Calculated properties

* tetragonal MgScNi [P4/mmm], point defect O$_{\mathrm{i}}^{0}$, 24 atoms/cell: r2SCAN-L density of states within about 0.4 eV of the Fermi energy 0.604 states/eV per atom
* tetragonal Ca$_{2}$Ni$_{3}$As$_{4}$ [P4mm]: r2SCAN+SOC density of states within about 0.4 eV of the Fermi energy 0.521 states/eV per atom
* tetragonal Ba$_{2}$CuO$_{4}$ [I4/mmm], point defect V$_{\mathrm{O}}^{0}$ (next to 1 Cu), 35 atoms/cell: HSE06 (remark: doubtful: the average over energy may be far from the value at the Fermi level itself, and can even change the other way) density of states within about 0.4 eV of the Fermi energy 0.161 states/eV per atom
* ScRhAs [P31m], Si substituting for As (next to 6 Rh and 3 Sc), 1 in 9: PBEsol density of states within about 0.4 eV of the Fermi energy 0.622 states/eV per atom
* monoclinic Sn$_{3}$Ge$_{8}$Si$_{3}$ [Cm]: LDA density of states within about 0.4 eV of the Fermi energy 0.077 states/eV per atom
* η-Ti$_{4}$Cu$_{2}$O, point defect Ag$_{\mathrm{Cu}}$, 1 in every 8 substituted: PBEsol density of states within about 0.4 eV of the Fermi energy 0.904 states/eV per atom, spin polarisation in the vicinity of the Fermi level -2.09 %, total spin moment m$_{s}$ of the cell 1.309 μ_B, largest on-site spin moment 0.100 μ_B
* tetragonal MgPd$_{5}$Ga [P4/mmm], point defect Mg$_{\mathrm{Pd}}^{0}$ (12-fold site), 28 atoms/cell: mBEEF density of states within about 0.4 eV of the Fermi energy 0.469 states/eV per atom
* C14 Be$_{2}$W [P6$_{3}$/mmc], point defect V$_{\mathrm{Be}}^{0}$ (site 2 of 2), 36 atoms/cell: HSE12s+SOC density of states within about 0.4 eV of the Fermi energy 0.194 states/eV per atom
* tetragonal Mg$_{2}$ScPd$_{3}$ [P4/mmm], point defect V$_{\mathrm{Pd}}^{0}$ (next to 8 Mg and 6 Pd), 48 atoms/cell: HSE06 density of states within about 0.4 eV of the Fermi energy 0.361 states/eV per atom
* tetragonal Hf$_{2}$RhAu$_{3}$ [P4mm], point defect Mn$_{\mathrm{Hf}}$ (next to 6 Au and 4 Rh), 1 in every 8 substituted: LDA density of states within about 0.4 eV of the Fermi energy 0.683 states/eV per atom, spin polarisation in the vicinity of the Fermi level 4.73 %, total spin moment m$_{s}$ of the cell 0.150 μ_B, largest on-site spin moment 0.389 μ_B
* tetragonal MnGaGe [P4/nmm], point defect Rh$_{\mathrm{Ge}}$, 1 in every 8 substituted: r²SCAN density of states within about 0.4 eV of the Fermi energy 0.448 states/eV per atom, spin polarisation in the vicinity of the Fermi level -19.73 %, total spin moment m$_{s}$ of the cell 26.24 μ_B, largest on-site spin moment 3.486 μ_B
* monoclinic Ge$_{5}$Si$_{3}$C$_{6}$ [Cm]: r²SCAN density of states within about 0.4 eV of the Fermi energy 0.093 states/eV per atom
* orthorhombic SrCu$_{2}$O$_{3}$ [Cmmm], point defect Br$_{\mathrm{O}}$ (6-fold site), 1 in every 18 substituted: r²SCAN density of states within about 0.4 eV of the Fermi energy 0.317 states/eV per atom
* Heusler ScPd$_{2}$Ga: r²SCAN density of states within about 0.4 eV of the Fermi energy 0.483 states/eV per atom
* MgYCo3Cu [R3m]: PBEsol density of states within about 0.4 eV of the Fermi energy 0.860 states/eV per atom, spin polarisation in the vicinity of the Fermi level -46.74 %, largest on-site spin moment 1.174 μ_B, formation energy referenced to the F$\bar{4}$3m phases of MgYCu$_{4}$ and MgYCo$_{4}$ 15.73 meV/atom
* Fe5Al8 [I-43m]: HSEsol density of states within about 0.4 eV of the Fermi energy 0.316 states/eV per atom, spin polarisation in the vicinity of the Fermi level -18.76 %, largest on-site spin moment 2.654 μ_B
* tetragonal V$_{2}$Co$_{5}$Ni [I4/mmm]: PBEsol density of states within about 0.4 eV of the Fermi energy 0.949 states/eV per atom, spin polarisation in the vicinity of the Fermi level -7.98 %, G$_{Hill}$ 154.6 GPa, aggregate Young's modulus Y (VRH) 387.6 GPa, largest on-site spin moment 0.269 μ_B, formation energy referenced to the Pm$\bar{3}$m phases of VCo$_{3}$ and VNi$_{3}$ -4.064 meV/atom
* cubic Zr$_{6}$InAl [Pm$\bar{3}$], point defect Ga$_{\mathrm{Al}}$, 1 in every 4 substituted: PBEsol density of states within about 0.4 eV of the Fermi energy 1.099 states/eV per atom
* trigonal Mg$_{6}$Ag$_{2}$Ga [P$\bar{3}$m1], point defect Ag$_{\mathrm{Mg}}^{0}$ (next to 4 Ag, 3 Ga and 7 Mg), 36 atoms/cell: rVV10 density of states within about 0.4 eV of the Fermi energy 0.304 states/eV per atom
* trigonal TiTaN [P3m1], point defect Zr$_{\mathrm{Ti}}$, 11.1% Zr substitution: HISS density of states within about 0.4 eV of the Fermi energy 0.195 states/eV per atom
* Zr2RuGa3 [P63/mmc], neutral Ru vacancy, 36-atom cell: PBEsol density of states within about 0.4 eV of the Fermi energy 0.766 states/eV per atom
* SnSi3CGe3 [R3m], In substituting for Sn, 1 in 4: HSE06 density of states within about 0.4 eV of the Fermi energy 0.100 states/eV per atom
* RhMn3Te8, neutral Mn vacancy in a sheet, 36-atom cell: HSE06 density of states within about 0.4 eV of the Fermi energy 0.298 states/eV per atom, spin polarisation in the vicinity of the Fermi level 33.17 %, total spin moment m$_{s}$ of the cell 23.28 μ_B, largest on-site spin moment 3.783 μ_B
* monoclinic NiAuSn$_{6}$ [C2/m], point defect As$_{\mathrm{Sn}}$ (site 3 of 4), 1 in every 24 substituted: OFR2 density of states within about 0.4 eV of the Fermi energy 0.481 states/eV per atom
* trigonal In$_{3}$AlN$_{3}$P [P3m1]: r²SCAN density of states within about 0.4 eV of the Fermi energy 0.073 states/eV per atom
* hexagonal TiTaMo$_{2}$Co$_{12}$ [P$\bar{6}$m2], point defect Ti$_{\mathrm{Mo}}^{0}$, 48 atoms/cell: HISS density of states within about 0.4 eV of the Fermi energy 0.310 states/eV per atom
* hexagonal ditantalum nitride [P$\bar{3}$1m], point defect S$_{\mathrm{N}}$ (site 2 of 2), 1 in every 9 substituted: AM05 density of states within about 0.4 eV of the Fermi energy 0.432 states/eV per atom
* rhombohedral Y$_{8}$C$_{3}$NSe$_{4}$ [R$\bar{3}$m], point defect Cl$_{\mathrm{Se}}$ (site 1 of 2), 1 in every 8 substituted: r²SCAN density of states within about 0.4 eV of the Fermi energy 0.211 states/eV per atom
* cubic Cr$_{23}$C$_{6}$ [Fm$\bar{3}$m]: SCAN density of states within about 0.4 eV of the Fermi energy 0.781 states/eV per atom
* rhombohedral Mg$_{4}$Pt$_{2}$PdAu [R$\bar{3}$m], point defect Ag$_{\mathrm{Pt}}$, 1 in every 8 substituted: r2SCAN-L density of states within about 0.4 eV of the Fermi energy 0.329 states/eV per atom
* D022 vanadium trialuminide, point defect Mn$_{\mathrm{Al}}$ (site 2 of 2), 1 in every 27 substituted: HSE06 density of states within about 0.4 eV of the Fermi energy 0.161 states/eV per atom, spin polarisation in the vicinity of the Fermi level -52.69 %, total spin moment m$_{s}$ of the cell 6.405 μ_B, largest on-site spin moment 3.995 μ_B
* tetragonal La$_{2}$SeS [P4/mmm]: LDA density of states within about 0.4 eV of the Fermi energy 0.574 states/eV per atom